First-principles data

With DFT-r2SCAN, we obtain for an In atom (neighbours O at 2.07, 2.13, 2.15, 2.16 and 2.36 Å; nearest metal Zn at 3.03 Å; 4.94 Å from the defect) at an O vacancy (charge +1; the missing O was bonded to 4 Zn; nearest metals Zn at 1.8 Å, Zn at 2.1 Å, Zn at 3.1 Å, Zn at 3.2 Å and In at 3.4 Å) in a-InGaZnO (In:Ga:Zn = 1:1:4) (remark: a learned potential made the glass; it may ionize in a larger cell; this form is never the stable one in HSE06) a net s spin on the atom (in its PAW sphere) of 0.004 electrons, a net p spin on the atom (in its PAW sphere) of 0.001 electrons and a net d spin on the atom (in its PAW sphere) of 0.000 electrons.

Calculations on a-InGaZnO (In:Ga:Zn = 1:4:1) with one O atom replaced by Cl (per-site values, averaged) with DFT-HSE06 (remark: a learned potential made the glass; not checked against measurements; the sites that gave a value needn't be typical) yield a reaction energy of filling the O vacancy (negative if favourable) (from ½Cl2, charge 0 when empty and +1 when filled, Fermi level at the conduction band minimum) of -1.52 eV and a reaction energy of filling the O vacancy (negative if favourable) (from ½Cl2, charge +2 when empty and +1 when filled, Fermi level at the conduction band minimum) of -2.05 eV.

With DFT-r2SCAN, we obtain for an O atom (bonded to 1 In, 1 Ga and 1 Zn; 3.25 Å from the defect) at an O vacancy with one H 2.6 Å away (charge -1; as H on metal; the missing O was bonded to 3 In; the metals nearest to the vacant site are In at 1.5 Å, In at 2.0 Å, In at 2.3 Å, Ga at 3.1 Å and Zn at 3.2 Å) in a-InGaZnO (In:Ga:Zn = 2:3:1) (remark: such values missed their lab check; a learned potential made the glass; metals trap two of the electrons, and in HSE06 such forms are almost never as stable as charge +1) a quadrupole coupling C_Q of ¹⁷O of 5.64 MHz and a field-gradient asymmetry η of 0.54.

Calculations on the recoil ejection of S from the surface of initially bare Cu(111), then modified (added S: 18.2 per nm²) (kick along the outward normal to the S atom, which has 3 S-Cu bonds to the surface and is outermost, 0.66 nm² cell at 0 K, one trajectory after a recoil of 5.235 eV) with r²SCAN molecular dynamics yield a gain in potential energy (at 9.6 fs) of 1.00 eV, a gain in potential energy (at 21.47 fs) of 2.59 eV, a gain in potential energy (at 37.21 fs) of 3.54 eV, a gain in potential energy (at 54.62 fs) of 4.01 eV, a gain in potential energy (at 84.21 fs) of 4.41 eV and a gain in potential energy (at 122.43 fs) of 4.74 eV.

Calculations on one Kr atom in Sc₂O₃ glass (at one cell's bottleneck, in a ring of 5 Sc and 5 O atoms, centred 0.7 Å from the nearest atom of the undisturbed glass, closest contact Kr to Sc 2.52 Å) with transition-state theory on r²SCAN+rVV10 (remark: not checked against measurements; a learned potential made the glass; bonds of the glass change; counted from a lower form of the glass; one of the path's saddles is unconfirmed, so the barrier may be too low; a lower path may be missing; uncertain by an order of magnitude or more; a real film may be far more permeable) yield a log10 of the permeability in mol/(m s Pa) (that cell's, dilute gas, 25 °C) of -124.7, a log10 of the permeability in mol/(m s Pa) (that cell's, dilute gas, 200 °C) of -84.0 and a log10 of the permeability in mol/(m s Pa) (that cell's, dilute gas, 400 °C) of -63.4.

Calculations on the lanthanum–germanium complex (LaAl–GeAl) in alpha-aluminum(III) oxide (charge 0, spin 1/2, about C1 symmetry, nucleus: O with 3 Al at 1.82 to 1.97 Å and 1 Ge at 1.96 Å, 1.96 Å from the atom with the most spin) with DD-PBE0 on HSE06 geometries (remark: this charge is never the stable one) yield an isotropic ¹⁷O hyperfine coupling a of -117 MHz, an axial ¹⁷O hyperfine coupling b (A∥ = a + 2b) of -19.2 MHz, a quadrupole coupling eQVzz/h of ¹⁷O of 2.58 MHz and a net spin on the atom (in its Voronoi cell) of 0.114 electrons.

Calculations on a free-standing (101̄0) film of 4 cation layers cut from hexagonal (P-3m1) La₂O₃ (hkl for a 3.9 × 3.9 × 6.1 Å cell, 2×1 in-plane cell, +5 H₂O per face per 48 Å²) with r²SCAN+rVV10 (remark: not checked against measurements) yield a surface stress along the cell's 7.86 Å edge (positive if tensile) of 2.19 N/m, a surface stress perpendicular to the cell's 7.86 Å edge (positive if tensile) of -1.05 N/m and a magnitude of the shear surface stress along the cell's 7.86 Å edge of 0.18 N/m.

Calculations on cleavage through a sheet of Ir on Ru sites in the (0001) plane of Ru (space group P63/mmc) (3.95 Ir per nm² or 1 per 4 primitive cells of the plane, neutral cell, cut between atomic planes 2.13 Å apart) with DFT-r2SCAN yield a rigid separation energy (at a rigid opening of 0.25 Å) of 0.475 J/m², a rigid separation energy (at a rigid opening of 0.45 Å) of 1.206 J/m², a rigid separation energy (at a rigid opening of 0.51 Å) of 1.439 J/m², a rigid separation energy (at a rigid opening of 0.65 Å) of 1.979 J/m², a rigid separation energy (at a rigid opening of 0.9 Å) of 2.878 J/m² and a rigid separation energy (at a rigid opening of 1.4 Å) of 4.238 J/m².

With PBE0-D3(BJ)//ωB97X-D3(BJ), we obtain for the Se(NiPr₂) + H⁺ + 2e⁻ channel in the electron ionization of gas-phase SeH(NiPr₂) (remark: not checked against measurements) a thermochemical threshold energy at 0 K of 16.14 eV.

Calculations on SiH3Cl adsorbed on Si-terminated C54-TiSi2(111) precovered with 8.8 Br per nm² (1.36 nm² cell) with optB88-vdW//rev-vdW-DF2 (remark: the same calculation in rev-vdW-DF2 missed its lab check on clean surfaces; the surface itself rearranges; the layer rearranges into a lower form than its reference; a pose with a barely broken bond is lower; an adsorbed state may be short-lived; the search may have missed a lower arrangement of the layer; may include a further rebuilding of the surface; the layer is metastable) yield a change in adsorption energy from the clean surface (positive if weaker) of -0.05 eV.

Calculations on rhenium on the gallium site (ReGa) in zincblende gallium monophosphide (space group F4̄3m, No. 216) (lowest-energy configuration for each charge state) with DFT-HSE06 (remark: not checked against measurements) yield a lowest principal value of the elastic dipole (positive if it expands the crystal) (charge -1, Fermi level at the valence band top) of -2.4 eV, a middle principal value of the elastic dipole (positive if it expands the crystal) (charge -1, Fermi level at the valence band top) of -2.4 eV and a highest principal value of the elastic dipole (positive if it expands the crystal) (charge -1, Fermi level at the valence band top) of 1.2 eV.

With DFT-r2SCAN, we obtain for the vacancy–nitrogen complex (VZn–NO) in wurtzite zinc monoxide (spin magnetic moments of 1 and 2 μB in charge states 0 and -1, respectively, metastable in charge state 0) (remark: one charge is never the lowest (negative U); may be a broken-symmetry spin state; this method missed its lab check) a transition level above valence band (0/-1) of 0.19 eV and a transition level below conduction band (0/-1) of 1.07 eV.